HSE run on C14H16CoO9 (space group P-1, No. 2) finished: calculated minimum direct energy gap = 3.69 eV